Calculated properties

Crystal & Symmetry & System & Functional & Result \\
\hline
La$_2$Ag$_4$ZnGa$_3$ & P$\bar{4}$m2, no. 115 & neutral Zn on the Ag site (site 2 of 3), 30-atom simulation cell & HSE06 & density of states within about 0.4 eV of the Fermi level 0.510 states/eV per atom \\
BaCuSn$_3$ & I4mm, no. 107 & (100) surface, 9.8 Å thick & PBEsol & surface energy 0.57 J/m2 \\